Simulation summary

r²SCAN run on CuZrHfSi4 (Cmcm), (131) surface finished: electron work function = 4.44 eV